Computed values

Ba2Zn2Al3 (space group C2/m)
functional: r²SCAN
optical dielectric constant (real part, 633 nm): 0.17
imaginary part of the dielectric constant at a wavelength of 633 nm: 14

monoclinic Rb3SnBiSb2 (space group Cm, no. 8)
functional: r2SCAN+rVV10
first-neighbor distance r(Sb–Sb): 2.90 Å
minimum Sn–Sb interatomic distance: 2.92 Å
minimum Sn–Bi interatomic distance: 2.95 Å
minimum Rb–Sn interatomic distance: 3.67 Å
minimum Rb–Bi interatomic distance: 3.74 Å

cubic K3Ca4F12 (space group Im-3, no. 204)
functional: r²SCAN
magnetic moment: 0.05 μB/atom

tetragonal HfRh6Sb (space group P4/mmm, no. 123)
functional: r²SCAN
atomic volume: 15.1 A^3/atom

orthorhombic SrIr2Ga5 (space group Immm, no. 71)
functional: r²SCAN
Sr-4d N(E_F) per eV per Sr atom: 0.29
Ir-5d N(E_F) per eV per Ir atom: 0.51
Ga-4s N(E_F) per eV per Ga atom: 0.039
Ga-4p N(E_F) per eV per Ga atom: 0.32

monoclinic YMnSi2 (space group P2_1/m, no. 11)
functional: r²SCAN
elastic constant C11: 217 GPa
elastic constant C12: 41.6 GPa
elastic constant C13: 41.5 GPa
elastic constant C22: 192 GPa
elastic constant C23: 66.6 GPa
elastic constant C33: 181 GPa

triclinic C32H20N4 (space group P-1, no. 2)
functional: r2SCAN+rVV10
atomic volume: 10.0 A^3/atom

tetragonal BaNdCuO2(BO3) (space group P4bm, no. 100)
functional: r2SCAN+U
max. spin moment in a sphere (excl. 4f moments): 0.60 μ_B
average spin splitting within 1 eV below the valence band maximum: 0.015 eV
mean spin-splitting energy over the first 1 eV of the unoccupied bands: 0.009 eV
energy change from the most favourable altermagnetic order to the most favourable competing order: 0.0 meV per magnetic atom